formula  space group  system  method  remark  result  experiment
orthorhombic Bi2GeO5  Cmc2_1  -  r2SCAN  -  calculated band gap 3.01 eV  Bi2GeO5 (orthorhombic, Cmc21): optical gap 3.35 eV (powder, nanostructure, from absorption edge near 370 nm, nanosheet microflowers, UV-vis diffuse reflectance)
double perovskite Sr2NiUO6(001) slab  -  terminated by half a layer of Sr2O2 over 2 O  r2SCAN+U  -  outer atoms move out from slab middle (Sr) -0.32 Å; outer atoms move out from slab middle (O) -0.03 Å  -
Cu0.254Au0.746  Fm-3m  random alloy  r2SCAN  -  mean nearest neighbour distances (Cu–Cu) 2.81 Å; mean nearest neighbour distances (Cu–Au) 2.79 Å; mean nearest neighbour distances (Au–Au) 2.88 Å  -
trigonal Sr3Fe2RuO9(0001) slab  P-3m1  terminated by Fe over SrO3 and, on the other side, terminated by SrO3 over Ru  r2SCAN  -  mean surface energy 1.48 J/m²; mean tensile surface stress averaged over directions -1.4 N/m  -
triclinic C19H13BrO3S  P-1  nitrogen at the oxygen position (N_O), site multiplicity 2, Wyckoff letter i, coordinates 0.28, 0.72, 0.01  HSE06  -  transition level above valence band (0/-1) 1.50 eV; transition level below conduction band (0/-1) 2.02 eV  -
half-Heusler ScAuSn  F-43m  interstitial Au  r2SCAN with HSE06 band edges  -  transition level above valence band (0/-1) 0.06 eV; transition level below conduction band (0/-1) 0.25 eV  -
Po  Pm-3m  (210) surface, ending in Po over Po  r2SCAN+rVV10  -  tensile surface stress averaged over directions 0.5 N/m  -
orthorhombic scandium vanadate  Cmcm  -  r2SCAN with HSE06 band edges  only lower bounds  p type limit above valence band 1.69 eV; n type limit below conduction band 0.23 eV  -